Calculated properties

| Formula | Case | Theory | Remark | Result |
|---|---|---|---|---|
| a bilayer of GaSe-type Ga2SSe (S-Ga-Ga-Se from the bottom) on PtSe2 midway between AbC AccA and AbC BaaB stacking | sites lettered from the bottom, anions in capitals, strained to a common lattice | HSE06-D3(BJ) on r2SCAN+rVV10 geometries | not checked against measurements | potential step (top vacuum minus bottom vacuum) 294.7 mV |
| parallel-stacked MgCl<sub>2</sub> (top)/HfS<sub>2</sub> (bottom) bilayer in the AbC AbC configuration | anion positions in capital letters, lowest plane first, strained to remove the lattice mismatch | HSE06-D3(BJ) on r2SCAN+rVV10 geometries | not checked against measurements | potential step (top vacuum minus bottom vacuum) 67.5 mV |
| a bilayer of ZrSSe (S-Zr-Se from the bottom) on GaSe in AbbA BcA stacking | sites lettered from the bottom, anions in capitals, strained to a common lattice | rev-vdW-DF2 | not checked against measurements | potential step (top vacuum minus bottom vacuum) -98.9 mV; rigid-layer shear (C) mode frequency 14.9 cm⁻¹; layer-breathing mode (LBM) frequency for rigid layers 30.9 cm⁻¹ |
| parallel bilayer of H-WTe2 on SnS2 in AbC CaC stacking | anion positions in capital letters, lowest plane first, strained to remove the lattice mismatch | optB86b-vdW | not checked against measurements; rough, as the gap is nearly or fully closed | potential step (top vacuum minus bottom vacuum) 385.9 mV |
| ZrSSe(S-Zr-Se)/PtSe<sub>2</sub> in AbC CbA stacking, ZrSSe on top and its atoms listed from the bottom | anion positions in capital letters, lowest plane first, strained to remove the lattice mismatch | HSE06-D3(BJ) on r2SCAN+rVV10 geometries | not checked against measurements | potential step (top vacuum minus bottom vacuum) -162.3 mV |
| parallel bilayer of H-WTe2 on HfS2 midway between AbC AbA and AbC BcB stacking | anion positions in capital letters, lowest plane first, strained to remove the lattice mismatch | optB86b-vdW | not checked against measurements; rough, as the gap is nearly or fully closed | potential step (top vacuum minus bottom vacuum) 468.8 mV |